DFT results

## amorphous indium gallium zinc oxide with an atomic ratio of In:Ga:Zn = 2:1:1, O atom (neighbours Ga at 1.82 Å (which has 4 O), Zn at 1.88 Å (4 O), Zn at 2.01 Å (4 O), Ga at 2.22 Å (5 O); 3.53 Å from the defect) at an O vacancy (charge +2; the missing O was bonded to 2 In and 2 Zn; nearest metals Zn at 1.8 Å, Zn at 2.1 Å, In at 2.3 Å, In at 2.7 Å and Ga at 3.3 Å)
r2SCAN ΔSCF results
remark: not checked against measurements; a learned potential made the glass; includes a lasting rearrangement of the glass; without the cell's charged background, about 0.2 eV higher per unit of positive charge
core-level O 1s binding-energy shift (relative to its element's mean in the defect-free film): 0.37 eV

## gaseous TaCl(OH), name: chloro(hydroxo)tantalum
ωB97M-V//ωB97X-D3(BJ) results
remark: a ground state's spin is unsure
Ta 6s share of the extra electron's orbital in the relaxed anion: 67 %
Ta 5d share of the extra electron's orbital in the relaxed anion: 26 %
share of the extra electron's orbital in the relaxed anion that lies outside the free atoms' occupied shells: 6 %
root-mean-square radius of the extra electron's orbital in the relaxed anion: 2.3 Å

## bond scission of adsorbed Al(C₂H₅)Cl₂ that gives AlCl₂* and C₂H₅* on the Al-terminated (110) surface of Al₃Ti
harmonic transition-state theory on optB88-vdW//rev-vdW-DF2 results
remark: the same calculation in rev-vdW-DF2 missed its lab check on barriers
log10 of the forward rate constant in s⁻¹ (200 °C): 8.0
log10 of the forward rate constant in s⁻¹ (300 °C): 8.8
log10 of the forward rate constant in s⁻¹ (400 °C): 9.3
log10 of the backward rate constant in s⁻¹ (300 °C, per site at unit coverages): 11.0
log10 of the reaction probability per collision from the gas (300 °C): 0.0

## amorphous HfO2 with 6.7 OH per nm², reaction [C6H13S]* + HfCp(NMe2)3 → NMe2* + [C6H13S]Hf(C5H5)(NMe2)2 (HfCp(NMe2)3 = (cyclopentadienyl)tris(dimethylamido)hafnium) at a full inhibitor layer of hexanethiol (bound by HexSH + OH* → C6H13S* + H2O; 4.2 per nm²), 1.19 nm² cell, gas at 10 Pa
transition-state theory on HSE06-D3(BJ)//r2SCAN+rVV10 results
remark: not checked against measurements; a higher saddle may lie on the way; from a constrained structure, not a true saddle; one patch of a glass that a learned potential made; with estimated vibrations
Arrhenius activation energy of the reaction from the adsorbed state (250 °C): 2.89 eV
log10 of the rate constant of the reaction from the adsorbed state in s⁻¹ (250 °C): -19.8
log10 of the reaction probability per collision (250 °C): -33.1

## butanal adsorbed on Si(100)-(2×1), with one OH and one H on each dimer, and every OH on the same side of the row, not dissociated, surface concentration 0.85E14 cm-2
RPBE-D3//r2SCAN+rVV10 results
remark: not checked against measurements; at best metastable, as a reacted form is lower in r2SCAN+rVV10
adsorption energy (negative if bound): -0.57 eV

## NH$_{2}$- and NH-covered beta-phase Si$_{3}$N$_{4}$(0001) (6.0 and 6.0 per nm², respectively), Hf atom (in C7H13HfN2; bonded to 2 N and 5 C, and to N of the surface) of the adsorbed product of the step N-Hf(C5H5)(NMe2)2* + NH3 → N-Hf(C5H5)(NH2)(NMe2)* + HNMe2 (earlier: HfCp(NMe2)3 binds at N-H and loses NMe2 as HNMe2), adsorbate coverage of 0.67 per nm²
PBEsol ΔSCF on r2SCAN+rVV10 geometries results
remark: its lab check passed, but had no case like this; its calibration, in a metal, may not carry over; the product may have lower forms; less sure for a transition metal in a compound
core-level Hf 4f7/2 binding energy (from the vacuum level of the adsorbate-free surface, calibrated to one measured line): 19.25 eV

## clean W(110), tetrakis(dimethylamido)hafnium adsorbed on a full inhibitor layer of 1,3-diisopropylimidazol-2-ylidene (bound by IiPr → C9H15N2* + ½ H2; 1.3 per nm²), 1.48 nm² supercell, gas pressure 10 Pa
transition-state theory on r2SCAN+rVV10 results
remark: not checked against measurements; the reference layer relaxed to a lower form; with estimated vibrations
log10 of the equilibrium fractional coverage by the intact molecule, ignoring reactions (250 °C): -5.4

## aqueous C2H10N2²⁺, singlet, protonated at amine N ×2; ligand, in any protonation state: ethylenediamine
ωB97M-V/SMD//B3LYP-D4 with no outer waters results
intrinsic atomic orbital charge on the most negative donor atom: -0.45 e
intrinsic atomic orbital charge on the most positive H: 0.400 e

## gas-phase dissociation ZrCl4(py) → ZrCl3(py) + Cl, py: pyridine
PBE0-D3(BJ)//ωB97X-D3(BJ) results
remark: not checked against measurements
bond dissociation energy at 0 K: 4.55 eV

## the reaction CH2C(O)CHC(CH2)O* + O* → CH2C(O)CHC(CH)O* + OH* on Mo(111)
harmonic transition-state theory on r2SCAN+rVV10//rev-vdW-DF2 results
remark: the same calculation in rev-vdW-DF2 missed its lab check on barriers
log10 of the forward rate constant in s⁻¹ (200 °C, per site at unit coverages): -1.1
log10 of the forward rate constant in s⁻¹ (300 °C, per site at unit coverages): 1.4
log10 of the forward rate constant in s⁻¹ (400 °C, per site at unit coverages): 3.2
log10 of the backward rate constant in s⁻¹ (300 °C, per site at unit coverages): 6.6

## polar orthorhombic (Pca21) HfO$_{2}$ with Ti on 3.12% of the cation sites, stress-free, single Hf$_{31}$TiO$_{64}$ special quasirandom structure, collective polarization reversal through the nonpolar tetragonal intermediate
HSE06 on r2SCAN+rVV10 geometries results
computed band gap (at the transition state): 5.09 eV

## In-doped wurtzite Al$_{0.83}$Sc$_{0.17}$N with In on 4.17% of cation sites, zero external stress, random alloy modelled by one Al$_{38}$Sc$_{8}$In$_{2}$N$_{48}$ SQS, no domain walls
r2SCAN+rVV10 results
remark: not checked against measurements
piezoelectric constant e33: 1.85 C/m²
piezoelectric constant e31: -0.67 C/m²
piezoelectric constant e15: -0.31 C/m²
piezoelectric constant e31,f of a clamped film: -1.46 C/m²

## Nb$_{3}$Si (space group I$\bar{4}$, no. 82), r2SCAN-optimized geometry
LAK results
mean Fermi velocity: 1.75 ×10⁵ m/s

## bare MgO (100) substrate, C atom (in CHO2; bonded to H and 2 O) of reacted HCOOH (split into CHO2 (on Mg) and H (on O)), adsorbate coverage of 0.71 per nm²
r2SCAN ΔSCF on r2SCAN+rVV10 geometries results
remark: not checked against measurements; other products may be lower
initial-state part of the C 1s shift (relative to C bonded to H and 2 O in gaseous HCOOH): -1.14 eV

## polar Pca2₁ ZrO$_{2}$ containing Sr on 3.12% of cation sites together with compensating O-site vacancies on 1.56% of O sites, +2% biaxially strained (111) film, disorder represented by a single Zr$_{31}$SrO$_{63}$ SQS, concerted polarization flip, polar and spacer layers exchanging roles
r²SCAN results
remark: not checked against measurements
switching barrier: 28.7 meV per formula unit
energy of the reversed state relative to the start, with the dopants left in place: 11.6 meV per formula unit
spontaneous polarization (half the charge switched along c): 41.5 μC/cm²

## otherwise bare Al$_{0.25}$Ga$_{0.75}$N(10$\bar{1}$0), reaction Mg(C5H5)2(g) + NH2* → NH(MgC5H5)* + C5H6(g) (exchange with a surface group; the two bonds swap partners) at a surface Ga atom, H adsorbed on a neighbouring N atom, 1.29 nm² slab cell
r2SCAN+rVV10 results
remark: not checked against measurements; a higher saddle may lie on the way; one random arrangement of the alloy; the saddle covers only a later part of the step
overall barrier (largest rise from any state to a later one, desorption included): 1.76 eV

## rutile GeO2 (space group P42/mnm), Si on Ge's site, in its lowest form at each charge
DD-r2SCAN results
remark: not checked against measurements
lowest principal value of the elastic dipole (positive if it expands the crystal) (charge 0): -10.6 eV
middle principal value of the elastic dipole (positive if it expands the crystal) (charge 0): -7.6 eV
highest principal value of the elastic dipole (positive if it expands the crystal) (charge 0): -6.2 eV

## formation of cyclo[C(CHCH$_{3}$)CHCHCHCH]* and H* from adsorbed C5H4Et on Ni(111)
rev-vdW-DF2 results
remark: this method missed its lab check
activation barrier from the adsorbed reactant: 0.35 eV

## layered h-ZnO (constrained to planar sheets), -1% biaxial strain relative to the wurtzite phase's (0001) plane
r2SCAN+rVV10 results
effective coordination number of Zn: 3.1
mean bond length of Zn: 1.848 Å
effective coordination number of O: 3.1
mean bond length of O: 1.848 Å

## ordered Ga$_{0.125}$Al$_{0.875}$N (space group Cm, no. 8), beryllium-on-gallium substitution ($\mathrm{Be_{Ga}}$), ordered alloy
DD-RSH-CAM results
distance from the Be atom to its nearest neighbour, N (charge 0): 1.72 Å
displacement of the Be atom from the lattice site (charge 0): 0.42 Å
distance from the Be atom to its nearest neighbour, N (charge -1): 1.83 Å
displacement of the Be atom from the lattice site (charge -1): 0.02 Å

## reaction 1/3 Ru3(CO)12(g) + 2 O2(g) → Ru(s) + 4 CO2(g)
ωB97M(2) with measured sublimation enthalpies results
remark: the same calculation in ωB97M-V missed its lab check
reaction enthalpy at 298 K: -9.14 eV

## gas-phase dissociative electron attachment e⁻ + BH2Et → BHEt + H⁻
r2SCAN-D4//ωB97X-D3(BJ) results
remark: not checked against measurements
thermochemical threshold energy at 0 K: 3.54 eV

## Si_In defect near the interface between amorphous HfO$_{2}$ and the amorphous In$_{2}$O$_{3}$ beneath it, within non-crystalline In$_{2}$O$_{3}$, 3.1 Å from interface no. 1
TASK results
remark: one site in one model; the glass itself may hold the carrier; includes a wider rearrangement of the stack; the same calculation in HSE06 missed its lab check
transition level above valence band of amorphous In2O3 (+3/+1): 0.42 eV

## Cu2O(100) with 5.6 bridging OH per nm² (a model of copper's native oxide), reaction C4H9S* + H2 → BuSH + H* at a full inhibitor layer of butanethiol (bound by BuSH + OH* → C4H9S* + H2O; 5.6 per nm²), 1.43 nm² cell, gas at 10 Pa
transition-state theory on HSE06-D3(BJ)//r2SCAN+rVV10 results
remark: r2SCAN+rVV10 missed its lab check on layers' densities and losses; a higher saddle may lie on the way
log10 of the reverse rate constant in s⁻¹ (250 °C): 7.5
log10 of the reaction probability per collision (250 °C): -19.6

## gaseous isobutene, C atom (bonded to 3 H and C; one of 2 alike), molecule in vacuo
r2SCAN ΔSCF on r2SCAN+rVV10 geometries results
core-level C 1s binding energy (from the vacuum level, calibrated to one measured line): 290.70 eV
core-level C 1s binding-energy shift (relative to C bonded to 4 H in gaseous CH4): -0.14 eV
initial-state part of the C 1s shift (relative to C bonded to 4 H in gaseous CH4): 0.40 eV
final-state (screening) part of the C 1s shift (relative to C bonded to 4 H in gaseous CH4): -0.54 eV

## clean Ag(100) surface after uptake of 3.0 Br atoms/nm², 1.33 nm² slab cell
r2SCAN+rVV10 results
mean Bader charge (added Br bonded to 4 Ag): -0.47 e
mean Br-Ag bond length (added Br bonded to 4 Ag): 2.828 Å

## amorphous form of InGaZnO$_{4}$, Ga atom (with a share of the trapped electrons; neighbours O at 1.88, 1.88, 1.90, 2.07 and 2.09 Å; nearest metal In at 2.93 Å; 2.24 Å from the defect) at an O vacancy (charge 0; the missing O was bonded to 3 In and 1 Ga; nearest metals In at 1.7 Å, In at 2.2 Å, Ga at 2.2 Å, In at 2.3 Å and Ga at 3.5 Å)
r2SCAN ΔSCF results
remark: not checked against measurements; a learned potential made the glass; it may ionize in a larger cell
core-level Ga 2p binding-energy shift (relative to its element's mean in the defect-free film): -0.34 eV

## gas-phase electron-impact dissociative ionization e + POF$_{2}$ → PF$_{2}$⁺ + O + 2e
PBE0-D3(BJ)//ωB97X-D3(BJ) results
remark: not checked against measurements
thermochemical threshold energy at 0 K: 14.08 eV

## Heusler MgNi$_{2}$In (space group Fm$\bar{3}$m, no. 225), r2SCAN-optimized geometry
LAK results
product ρλ of resistivity and mean free path (constant mean free path): 7.65 ×10⁻¹⁶ Ω m²

## amorphous SiO$_{2}$ (densified), one Cl2 molecule, single-cell bottleneck in a ring containing 9 silicon and 9 oxygen atoms, center-to-nearest-atom distance 1.83 Å in the pristine glass, closest approach 2.48 Å between Cl and O
PBE0-D3(BJ) on r2SCAN+rVV10 geometries results
remark: not checked against measurements; the glass is a bond-switching model; for the intact gas, which may also react with the glass
barrier to permeation (highest point of the easiest path through the glass, relative to the free gas): 3.93 eV
barrier to diffusion (highest point of the easiest path through the glass, relative to the lowest site): 2.95 eV

## amorphous oxide of In and Ga in the atomic ratio 2:1, In atom (bonded to 6 O; to 7 O without the defect; 2.63 Å from the defect) at an O vacancy holding two H (charge +2; as one H on metal and a hydroxyl; the missing O was bonded to 4 In; nearest metals In at 2.1 Å, In at 2.2 Å, In at 2.3 Å, In at 2.6 Å and In at 3.6 Å)
HSE06 on r2SCAN geometries results
remark: such values missed their lab check, which had only other elements; a learned potential made the glass
quadrupole coupling C_Q of ¹¹⁵In: -256 MHz

## Ga–Y pair (neutral atoms, isolated), state: lowest found, energy reference: free atoms
scalar-relativistic Hartree-Fock results
remark: not checked against measurements
interaction energy (0.7 Å apart): 589.2 eV
interaction energy (0.8 Å apart): 347.7 eV
interaction energy (0.9 Å apart): 218.1 eV
interaction energy (1 Å apart): 142.9 eV
interaction energy (1.1 Å apart): 95.86 eV
interaction energy (1.2 Å apart): 64.86 eV